First-principles data

1. Ca3WO6 in R-3, (21-34) surface: r²SCAN+rVV10 ionization energy 4.5 eV
2. CaY2Ge4O12 in P4/nbm, No. 125, (110) surface plane: r²SCAN+rVV10 ionization energy 6.3 eV
3. Cd2Sn2As3P in C2, (001) surface: r2SCAN ionization energy 4.8 eV
4. LaSiO3F in P-62c, (10-10) surface: r2SCAN ionization energy 6.2 eV
5. Na2AgP in Cmcm, No. 63, (100) surface plane: r²SCAN+rVV10 ionization energy 2.7 eV
6. Mg2AsN3 in Cmc21, No. 36, (100) surface plane: r2SCAN ionization energy 4.5 eV
7. CdZn2O3 in Cc, No. 9, (010) surface plane: r²SCAN+rVV10 ionization energy 5.7 eV
8. Pb3SnTe4 in R-3m, No. 166, (01-18) surface plane: r²SCAN+rVV10 ionization energy 4.6 eV
9. kagome-staircase Ni3V2O8, (110) surface plane: r²SCAN+U+rVV10 ionization energy 7.5 eV
10. Mn3In2Cl8 in C2/m, No. 12, (100) surface plane: r2SCAN ionization energy 5.6 eV
11. Na2SnS3 in Cmc21, (100) surface: r2SCAN ionization energy 5.3 eV
12. HgCdPCl in Pmma, No. 51, (001) surface plane: r²SCAN+rVV10 ionization energy 6.0 eV
13. CuHg2AlS4 in I-42m, No. 121, (001) surface plane: r2SCAN ionization energy 5.1 eV
14. Sr2GeS4 in Ama2, No. 40, (110) surface plane: r2SCAN ionization energy 6.3 eV
15. TiGeO4 in Cmmm, No. 65, (100) surface plane: r²SCAN+rVV10 ionization energy 7.8 eV
16. ZnGaON in Pmc21, No. 26, (010) surface plane: r2SCAN ionization energy 4.8 eV
17. NdFeO3 perovskite, (121) surface plane: r²SCAN+U (remark: 4f levels left out) ionization energy 5.8 eV
18. Ca4PtO6 in R-3c, No. 167, (11-20) surface plane: r2SCAN ionization energy 4.0 eV
19. Ca3Mo2O7 in Cmc21, No. 36, (100) surface plane: r2SCAN ionization energy 2.1 eV
20. YScSe3 in Pnma, No. 62, (121) surface plane: r2SCAN ionization energy 5.9 eV
21. Ag3SnTe3 in P21/c, (100) surface: r²SCAN+rVV10 ionization energy 5.4 eV
22. CaGa2GeN4 in I-42m, No. 121, (102) surface plane: r2SCAN ionization energy 4.6 eV
23. RbCd4P3 in R-3m, No. 166, (10-14) surface plane: r²SCAN+rVV10 ionization energy 3.8 eV
24. TmBi2O4Cl in P4/mmm, No. 123, (001) surface plane: r²SCAN+rVV10 (remark: 4f levels left out) ionization energy 6.8 eV
25. Zn2SnO4 in Pnma, No. 62, (010) surface plane: r2SCAN ionization energy 6.3 eV; vs observed: Zn2SnO4 (Fd-3m): ionisation energy 7.94 eV
26. Sc2MoO6 in P42/mnm, (110) surface: r2SCAN ionization energy 7.3 eV
27. NaYS2 in R-3m, No. 166, (10-14) surface plane: r²SCAN+rVV10 ionization energy 5.4 eV
28. ordered Sn0.5Ge0.5O2 in I-4, No. 82, (100) surface plane: r²SCAN+rVV10 ionization energy 8.5 eV
29. ordered Mg0.5Zn0.5Te0.5Se0.5 in P3m1, No. 156, (11-20) surface plane: r2SCAN ionization energy 5.7 eV
30. RbPO3 in Pnma, (001) surface: r²SCAN+rVV10 ionization energy 6.3 eV
31. LaMnInO5 in Pbam, No. 55, (201) surface plane: r²SCAN+U ionization energy 5.4 eV
32. Ba3ZnTa2O9 in P-3m1, No. 164, (01-12) surface plane: r²SCAN+rVV10 ionization energy 5.8 eV